{"compound": "orthorhombic titanium disilicide", "space_group": "Cmcm", "system": "Ar bound to the Si vacancy, energetically most favorable Si site", "method": "r²SCAN+rVV10 on rescaled r²SCAN geometries", "remark": "not checked against measurements; the lowest interstitial has a host atom off its site, which may take a high barrier to reach; the small cell strains the interstitial, raising its energy; includes the vacancy's move to another kind of site", "log₁₀ c_v for 50% Ar trapping at 100 °C (c_v in vacancies per host atom)": -63.9, "log₁₀ c_v for 50% Ar trapping at 400 °C (c_v in vacancies per host atom)": -35.6, "log₁₀ c_v for 50% Ar trapping at 800 °C (c_v in vacancies per host atom)": -22.4}
{"compound": "tetragonal titanium monoaluminide", "space_group": "P4/mmm", "system": "Ar bound to the Ti vacancy", "method": "RPBE on rescaled r²SCAN geometries", "remark": "not checked against measurements; run without spin, though r2SCAN would give the crystal moments", "log₁₀ c_v for 50% Ar trapping at 100 °C (c_v in vacancies per host atom)": -57.0, "log₁₀ c_v for 50% Ar trapping at 400 °C (c_v in vacancies per host atom)": -32.0, "log₁₀ c_v for 50% Ar trapping at 800 °C (c_v in vacancies per host atom)": -20.4}